First-principles data

ZrPd5Ag2 (I4/mmm) was studied in HSE (remark: doubtful: it includes the strain energy of another functional's geometry), where its formation energy equals -0.59 eV per atom.
A neutral Al vacancy (site 2 of 6) in Al3N2P (Cm) (36-atom cell, from the pure elements) was studied in r²SCAN, where its defect formation energy equals 4.77 eV.
Within SG4, BiSn2Cu3 (P6_3/mmc) is found to have an electronic DOS in a window of about ±0.4 eV centered on the Fermi energy of 0.399 states/eV per atom.
Chromium on the manganese site (CrMn) in Ni3Co3FeMn (Pmmm) (1 of 4 replaced) was studied in r²SCAN+rVV10, where its electronic DOS in a window of about ±0.4 eV centered on the Fermi energy equals 0.820 states/eV per atom, its spin polarization P close to the Fermi level equals -41.07 %, its net spin magnetisation per cell equals 53.44 μ_B and its largest atomic spin magnetic moment equals 3.532 μ_B.
Manganese on the iron site (MnFe) in tavorite FeSO4F (C2/c) (1 of 4 replaced) was studied in r²SCAN+rVV10 (remark: not the ground state), where its calculated widest gap in the density of states around E_F equals 0.996 eV and its calculated highest occupied to lowest unoccupied eigenvalue gap equals 0.996 eV.
Aluminum on the magnesium site (AlMg) (next to 2 S and 2 Te) in ordered Mg0.5Zn0.5S0.75Te0.25 (Cm) (with 12.5% aluminum) was studied in DFT-LDA, where its calculated widest gap in the density of states around E_F equals 1.353 eV and its calculated highest occupied to lowest unoccupied eigenvalue gap equals 0.000 eV.
NiIrY2(110) surface (Fm-3m) (film thickness 4.8 Å) was studied in GGA-PBEsol, where its work function equals 3.02 eV.
Within GGA-PBEsol, the (10-11) surface of Pd2CuSn4 (R-3m) (3.7 Å film) is found to have a surface formation energy of 0.79 J m⁻².